DFT results

- LiYVO4 [Cmcm]: DFT (r2SCAN) density 3.98 g/cm^3, energy relative to the most stable decomposition products 109 meV per atom, cohesive energy per atom 6.08 eV/atom
- AlSiNSeF2 [C2]: r2SCAN+rVV10 formation energy per atom -2.23 eV/atom
- Na3FeSc2Ir2O9 [P6_3/mmc]: DFT (r2SCAN) maximum magnetic moment on an individual atom 3.60 μB, net magnetization 0.00 T, E(lowest non-FM order) − E(FM) -330 meV per magnetic atom
- V4MoS8 [Cm], double counting: fixed, kelvin: 600: PBEsol+DMFT at 600 K with a fixed double counting magnetic-ion character at the poorer band edge in DMFT, set to 0 if gapless or if a wide band determines the gap 0.00 %
- layered hexagonal aluminum nitride: DFT (r2SCAN) density 3.50 g/cm^3, energy relative to the most stable decomposition products 113 meV per atom, cohesive energy per atom 5.71 eV/atom; vs measured: AlN (hexagonal, P63mc): density 3.26 g/cm³ (theoretical); AlN (wurtzite, P63mc): cohesive energy 5.8 eV per atom
- Li3AlS2 [P-3m1]: DFT (r2SCAN) net spin moment 0.00 Bohr magnetons per atom
- Zn3AlCrN4 [P2/m]: DFT (r2SCAN) density 5.71 g/cm^3, energy relative to the most stable decomposition products 97 meV per atom, cohesive energy per atom 3.90 eV/atom
- AgInS2 [P63mc]: DFT (r2SCAN) modulus of elasticity in shear 18 GPa, Young's modulus (Y) 50 GPa
- (10-10)-oriented Mn2AlC surface [P6_3/mmc]: DFT (r2SCAN) work function φ 4.44 eV
- V25O32 [P1]: r2SCAN+U maximum magnetic moment on an individual atom 2.12 μB, net magnetization 0.00 T, E(lowest non-FM order) − E(FM) -125 meV per magnetic atom
- La4NiAu3 [Pmm2]: DFT (r2SCAN) modulus of elasticity in shear 15 GPa, Young's modulus (Y) 41 GPa
- Sb4As2Te3 [P-3m1]: r2SCAN+D4 modulus of elasticity in shear 25 GPa, Young's modulus (Y) 62 GPa
- Ag2CuO2 [Immm]: r2SCAN+U net spin moment 0.00 Bohr magnetons per atom
- MnFeB4 [Cmmm]: DFT (r2SCAN) density 5.15 g/cm^3, energy relative to the most stable decomposition products 157 meV per atom, cohesive energy per atom 5.56 eV/atom, density of states at the Fermi level 0.12 per eV per atom
- CsEuYF7 [Cm]: r2SCAN+rVV10 formation energy per atom -4.04 eV/atom
- Si3BN5 [P6_3/mmc]: DFT (r2SCAN) theoretical smallest valence-to-conduction band separation at the same k-point 3.74 eV